Computed values

A-lanthanum sesquioxide, gold hopping between interstitial positions, path: the lowest for long-range travel within one plane, charge +1; HSE (remark: a rival form or path lies close; not checked against measurements); pressure derivative of the migration barrier, dE_m/dP -6.0 Å³; strain derivative of the migration barrier for biaxial strain in the (001) plane (tensile positive) 28 meV/%; lower limit over orientations of the slope of hopping barrier versus tensile strain, uniaxial loading along [100] -8 meV/%; largest (most positive) strain coefficient of the migration energy among orientations, under uniaxial tension along [100] 29 meV/%
5-atom Pd nanocluster on the (101) face of α-cristobalite SiO2 carrying 2.4 Me3SiO groups/nm² and 2.4 OH groups/nm², most stable three-dimensional or standing geometry; r2SCAN+rVV10 (remark: an atom lies within the surface); closest Pd···Pd contact within the cluster 2.55 Å; shortest adsorbate–H(surface) distance 2.02 Å; total Bader charge of the cluster 0.08 e; cluster-projected net spin moment, Hirshfeld scheme 1.9 Bohr magnetons; cluster–support adhesion energy, E_adh (gas-phase cluster fixed in the adsorbed geometry as reference, positive for binding) 2.64 eV
Zn_Hf near the a-HfO2/a-InGaZnO4 interface, interface 2, depth 5.5 Å into a-HfO2, 7 oxygen neighbors; TASK (remark: one site in one model; involves a charge at which the stack's own anions bond to each other; the same calculation in HSE06 missed its lab check); spacing of the (q/q−1) and (q+1/q) charge transition levels, U_eff = ε(q/q−1) − ε(q+1/q), at q = -1 -0.24 eV
h-boron nitride in P6_3/mmc, Mg_B–N_B pair, at the measured lattice, charge 0, spin 1/2, about C1 symmetry, nucleus: N with 1 N at 1.39 Å and 2 B at 1.45 to 1.47 Å, 1.39 Å from the atom with the most spin; HSE; p contribution to the site's PAW-sphere spin magnetisation 0.034 electrons
the aqueous reaction H2O2 + Si(OH)2(OSiH3)2 → H2O + Si(OH)(OOH)(OSiH3)2, undissociated molecules at 1 mol/L in pure water, no explicit solvent; ωB97M-V/C-PCM//B3LYP-D4 (remark: checked against only a few measurements); reaction Gibbs energy Δ_rG at 25 °C 24.3 kJ/mol
isolated Ni atom dissolved in a-SiO2 (OH:Si = 1:6), net charge -1, Fermi energy at midgap, cell average over ground-state sites; r2SCAN+rVV10 on r2SCAN geometries (remark: not checked against measurements; the glass is a bond-switching model; the glass settled further in some cells); solution energy with respect to elemental bulk Ni 4.04 eV; solution energy (atomic Ni reference) -0.80 eV
V_O–H complex near the SiO2/polar GaN interface, Ga-face (0001) GaN/a-SiO2 interface 1, 5.8 Å into the SiO2; HSE (remark: one site in one model; this method missed its lab check); +1/-1 trap level above the GaN valence band edge 3.10 eV
a shorted capacitor of tetragonal (P4mm) PbTiO3 (001) on SrO-ended SrRuO3(001) and under Au(001), 17 cation planes thick, ending in TiO2, cubic perovskite SrRuO3 and fcc Au strained to fit the film, abrupt single-domain model, polarized away from the top interface, at the interface that the polarization points toward; r2SCAN+rVV10 (remark: not checked against measurements; the top electrode is strained by up to 5.7%); density of atomic contacts across the interface between film-side Ti and electrode-side O 6.6 per nm²; d_min(Ti_film–O_electrode) 1.80 Å; average Ti(film)–O(electrode) contact distance 1.80 Å; density of atomic contacts across the interface between film-side O and electrode-side Sr 26.6 per nm²; d_min(O_film–Sr_electrode) 2.96 Å; average O(film)–Sr(electrode) contact distance 2.96 Å
neutral complex [Hf(C6H5O)(OH)3(H2O)2] in water, distorted octahedral, singlet, ligand bound by 1 phenolic O; ligand, in any protonation state: phenolate; B3LYP-D4/C-PCM with no outer waters; d(O–H) of the most positively charged hydrogen 0.971 Å; ZPE 468.8 kJ/mol; coordination number of hafnium 6
polar orthorhombic (Pca21) Hf0.5Zr0.5O2 with Er on 6.25% of the cation sites and compensating vacancies on 1.56% of the O sites, (111) film at 0% biaxial strain, one quasi-random Hf15Zr15Er2O63 cell, uniform polarization reversal with the polar and spacer layers swapping roles; HSE06 on r2SCAN+rVV10 geometries (remark: not checked against measurements); switching barrier E_b 46.5 meV per formula unit
Hf(HN(CH3)2)(N(CH3)2)2Cp(NH) adsorbed on Hf/N-terminated HfN(100); RPBE//rev-vdW-DF2 (remark: the same calculation in rev-vdW-DF2 missed its lab check; some starts fell apart, so it may be short-lived); formation energy relative to Hf(s), CH4(g), NH3(g) and H2(g) 10.61 eV
a single Nb adatom at an A step (with a square microfacet) of Cu(111); RPBE (remark: the adatom is metastable, as it's lower once it enters or rearranges the surface); ΔE(terrace → step foot) -0.904 eV